Computed values

Q: What does r²SCAN+rVV10 give for SrLu2PtO5 (P4212)?
A: The formation energy is -3.0 eV per atom.

Q: What does PBE give for ClNa (#216)?
A: The formation energy is -1.8 eV per atom.
In experiments on ClNa (rock salt (B1), Fm-3m), the formation enthalpy is -410.9 kJ/mol (298 K).

Q: What does r2SCAN give for Rb4Cu2Sb3Te8 (P-3m1)?
A: The formation energy is -0.6 eV per atom.

Q: What does r²SCAN+U+rVV10 give for Br₆Cs₂NbV (#51)?
A: The formation energy is -1.5 eV per atom.

Q: What does HSE06+D3 give for CsF₃Sn (#160)?
A: The formation energy is -2.6 eV per atom.

Task: estimate the r2SCAN result for C₃MnNTi₃ (#221).
Answer: formation energy -0.9 eV per atom

Q: What does r2SCAN give for Fe₂NiSi₂ (#12)?
A: The formation energy is -0.3 eV per atom.

Q: What does r²SCAN+D4 give for FHg (#139)?
A: The formation energy is -1.4 eV per atom.
In experiments on FHg (I4/mmm), the formation enthalpy is -485 kJ/mol for Hg2F2 (298 K).

Q: What does r²SCAN+U give for FeCr2O4 (Cmcm)?
A: The formation energy is -2.0 eV per atom.
Experimentally, FeCr2O4 (chromite, Fd-3m) has a formation enthalpy of -1444.7 kJ/mol, or -2.139 eV/atom (298 K).

Task: estimate the r2SCAN result for AsF₄Li (#5).
Answer: formation energy -2.5 eV per atom

Task: estimate the PBE result for C₃La₂N₆ (#12).
Answer: formation energy -0.7 eV per atom
In the lab, C3La2N6 (phase not stated) shows a formation enthalpy of -229 kcal/mol (298 K).

Q: What does r²SCAN+rVV10 give for AsBiFr₂Sr₂ (#51)?
A: The formation energy is -0.9 eV per atom.